Computed values

1. NaGe(CO3)(PO4) in P21/m: r²SCAN shifted to the HSE06 gap refractive index along the b axis at 589 nm 1.54, index of refraction at 9° to the a-axis for a wavelength of 589 nm 1.59, refractive index at 589 nm for light polarized nearly perpendicular to the ab plane 1.65